Simulation summary

At the PET-OMat-S (machine-learned potential) level, PtPd2Te3Se3 (space group P3m1) shows a volume per atom of 23.0 Å3/atom. According to r2SCAN+rVV10, L21 ScNi2Al has a volume per atom of 13.4 Å3/atom.